Simulation summary

We ran LDA on ordered InBr0.5I0.5 [Cm] (biaxially strained by +2% in the (001) plane) and found that its longest distance from Br to its first shell of neighbours is 3.311 Å and its strain normal to the (001) plane is -2.004 %.

We ran PBE on Cs2SnBr3I3 [Fmm2] (biaxially strained by -2.4% in the (100) plane) and found that its longest distance from Br to its first shell of neighbours is 2.668 Å and its strain normal to the (100) plane is 2.505 %.